compound & symmetry & system & functional & formation energy [eV/atom] \\
\hline
La₄Bi₂O₉ & P1, No. 1 & - & HSE06 & -2.68 \\
CoNiSi₄ & I4₁/amd, No. 141 & - & r2SCAN & -0.42 \\
Ba₂CaSb₂ & I4̄2d, No. 122 & non-spin-polarized & r²SCAN+rVV10 & -1.22 \\
Zn₂ZrMo₄N₈ & P2/m, No. 10 & - & r2SCAN & -0.72 \\
MoOsB₄ & Pmma, No. 51 & - & r2SCAN & -0.38 \\
La₃Ga₅O₁₂ & Ia3̄d, No. 230 & - & r²SCANh & -2.78 \\
Ga₁₉Sb₁₅P₄ & R3, No. 146 & - & r2SCAN & -0.26 \\
tetradymite-type Sb₂Te₂Se & R3̄m, No. 166 & - & r²SCAN+rVV10 & -0.20 \\
CaAlNbO₅ & Cc, No. 9 & - & PBE0 & -3.08 \\
Al₂Ta₆O₁₁ & P3̄m1, No. 164 & - & r2SCAN & -2.73 \\
Ge₂Se & Cmmm, No. 65 & - & HSE06 & -0.13 \\
BaAu₅ & P6/mmm, No. 191 & - & PBEsol & -0.44 \\
TlBiNiMnO₆ & Pc, No. 7 & - & r²SCAN+U & -1.36 \\
ScAsSe & P4/nmm & - & r2SCAN & -1.39 \\
ordered BeSe₀.₅S₀.₅ & I4̄2d, No. 122 & - & r²SCAN+rVV10 & -1.08 \\
ReIrSi3 & Pbcn & - & r2SCAN & -0.52 \\